First-principles data

compound, symmetry, method, plasma frequency [eV], root mean square (RMS) electron velocity on the Fermi surface [×10⁵ m/s], resistivity–mean free path product (ρλ) [×10⁻¹⁶ Ω m²], plasma frequency along the direction where it is lowest [eV], maximum plasma energy ħω_p [eV], product of resistivity and electron mean free path along the most favourable axis [×10⁻¹⁶ Ω m²]
Sc5Ru4Ga, P4/mmm, DFT-r2SCAN, 5.68, 6.23, 10.1, 4.61, 6.15, 8.60